Calculated properties

compound; space group; system; method; remark; result
surface-bound Al(N(CH3)2)Cl2 on Al3Sc (111), Al/Sc-terminated; -; -; rev-vdW-DF2; -; longest Al-Cl bond length within the adsorbate 2.23 Å
Cu substituted at the Ti position in non-crystalline Ti42Si8N50; -; unweighted average over sites; RPBE on r2SCAN geometries; "not checked against measurements; a learned potential made the glass; some hops differ from the host atom's; sites were chosen for an easy hop of the host's atom"; binding energy to a neighbouring Ti vacancy (positive if they attract) 0.19 eV
clean copper (100) surface; -; ordered monolayer of the thiol C18H38S (R-SH → RS* + ½ H2, R = octadecyl), 4.51 × 10¹⁴ molecules/cm², 2 per cell; rev-vdW-DF2; "this kind of calculation missed its lab check; without the metal adatoms that real thiolates bind"; monolayer thickness (from the uncoated surface's top atom to the molecules', not counting H) 20.3 Å
amorphous In-Ga-Zn oxide (In:Ga:Zn = 3:2:1); -; O atom (bonded to 1 In and 2 Ga at 1.86 to 2.13 Å), defect-free, quenched sample 2; LAK on r2SCAN geometries; "such values missed their lab check; a learned potential made the glass"; quadrupole coupling C_Q of ¹⁷O 5.91 MHz
4H-SiC; -; substitutional Al on the C site, 4H structure, h site of the C sublattice, defect charge -1, scattering by free carriers omitted, mean over directions; r2SCAN + T-matrix and Boltzmann transport; "this method missed its lab check on dopants that give free carriers; the defect's scattering is probably a little low"; "lattice thermal conductivity at 300 K (1e17 defects/cm³) 427 W/(m K); lattice thermal conductivity at 300 K (1e18 defects/cm³) 417 W/(m K); lattice thermal conductivity at 300 K (1e19 defects/cm³) 352 W/(m K); lattice thermal conductivity at 300 K (1e20 defects/cm³) 208 W/(m K)"
Ta substituting for Ni at the Σ5 (310)[001] symmetric tilt grain boundary in NiAl with the CsCl structure; -; A = 0.78 nm² per solute; DFT-r2SCAN; not checked against measurements; segregation energy from a substitutional site in bulk NiAl (negative if bound) (most stable site) -2.23 eV
α-Al2O3; R-3c; Pb on Al's site, charge +1, atom: O with 3 Al at 1.84 to 2.00 Å and 1 Pb at 2.03 Å, 2.0 Å from the defect; HSE06 ΔSCF on r2SCAN geometries; such values missed their lab check; core-level O 1s binding-energy shift (relative to the perfect crystal) 0.77 eV
amorphous HfO2 with 6.7 OH groups/nm²; -; "F atom (bonded to Hf of the surface; accepting an H bond from O) of reacted F2 (split into 2 × F (on Hf)), areal coverage of 0.84 per square nanometer"; r2SCAN ΔSCF on r2SCAN+rVV10 geometries; "not checked against measurements; one small patch, and a learned potential made the glass; other products may be lower"; "core-level F 1s binding-energy shift (relative to F bonded to F in gaseous F2) -7.49 eV; initial-state part of the F 1s shift (relative to F bonded to F in gaseous F2) -4.79 eV; final-state (screening) part of the F 1s shift (relative to F bonded to F in gaseous F2) -2.70 eV"
gas-phase dissociative electron attachment e⁻ + MeSH → SMe⁻ + H; -; parent molecule: methanethiol; PBE0-D3(BJ)//ωB97X-D3(BJ); not checked against measurements; thermochemical threshold energy at 0 K 1.85 eV
AlSb; F-43m; Hf on Al's site; DFT-HSE06; -; "distance from the Hf atom to its nearest neighbour, Sb (charge +1) 2.80 Å; displacement of the Hf atom from the lattice site (charge +1) 0.12 Å; distance from the Hf atom to its nearest neighbour, Al (charge -1) 2.86 Å; displacement of the Hf atom from the lattice site (charge -1) 2.42 Å"
gaseous Sn(NH2)2; -; -; ωB97M-V//PBE0-D3(BJ); -; ground-state spin multiplicity 1
CaPd2Si2; I4/mmm; after r2SCAN structural relaxation; r2SCAN + spin-orbit coupling; -; "product ρλ of resistivity and mean free path (constant mean free path, along a) 10.9 ×10⁻¹⁶ Ω m²; product ρλ of resistivity and mean free path (constant mean free path, along c) 11.8 ×10⁻¹⁶ Ω m²; product ρλ of resistivity and mean free path (constant mean free path, from the conductivity's mean over directions) 11.2 ×10⁻¹⁶ Ω m²"
HF-induced splitting of Zr(OH)3-OZr(OH)3 (ZrO2 model cluster) at its Zr–O bond under aqueous conditions; -; 3 additional explicit water molecules, 1 M etchant, alternative to the lowest pathway found, incoming group binds to the metal first; ωB97M-V/C-PCM//B3LYP-D4; "this method missed its lab check; the metal has fewer neighbors than in many solids, so may react far more easily than its film; the metal may hold too few waters; ωB97M-V's barriers on metals are below measured ones; forms with a further bridge, which can be much lower, were left out"; Gibbs energy barrier at 25 °C (largest rise from the reactants or any minimum reached first) 66.2 kJ/mol
α-cristobalite SiO2(101) with OSiMe3 and OH coverages of 2.4 and 2.4 nm⁻²; -; "O atom (in N2O; bonded to N, and to Si of the surface) of reacted N2O (turned into CH3N2O (with CH3 from the slab, on Si)), areal coverage of 0.61 per square nanometer"; HSE06 ΔSCF on r2SCAN+rVV10 geometries; "its lab check passed, but had no case like this; one of several forms of this termination; other products may be lower"; "core-level O 1s binding energy (from the vacuum level of the adsorbate-free surface, calibrated to one measured line) 537.43 eV; core-level O 1s binding-energy shift (relative to the substrate's own line) 0.20 eV"
an isolated pair of neutral V and I atoms; -; lowest electronic state found, relative to the separate atoms; scalar-relativistic CCSD(T); not checked against measurements; "interaction energy (0.4 Å apart) 3720.1 eV; interaction energy (0.45 Å apart) 2705.8 eV; interaction energy (0.5 Å apart) 1992.1 eV; interaction energy (0.6 Å apart) 1091.0 eV; interaction energy (0.7 Å apart) 641.7 eV; interaction energy (0.8 Å apart) 405.2 eV"
SiHCl3 on p(2×2)-O/Ir(111), 0.25 ML O in fcc hollows; -; coverage 0.98 per nm², reacted: split into SiCl2 (on Ir and O), H (on O) and Cl (on Ir), 1 Si-H and 1 Si-Cl bonds opened; r2SCAN+rVV10; "not checked against measurements; other products may be lower"; reactive adsorption energy from the gas (negative if exothermic) -3.18 eV